Calculated properties

Al on Hf's site next to Al on Hf's site in HfO2 in Pca21 (charge -1, spin 1/2, about C1 symmetry, nucleus: Al with 6 O at 1.86 to 2.03 Å, part of the defect, 1.86 Å from the atom with the most spin) was studied in r²SCAN on HSE06 geometries (remark: this charge is never the stable one; the electron may be partly the host's own; the isotropic part lacks core polarization), where its isotropic hyperfine parameter a for ²⁷Al equals -28.4 MHz and its ²⁷Al dipolar hyperfine coupling b (A_∥ = a_iso + 2b) equals 1.12 MHz.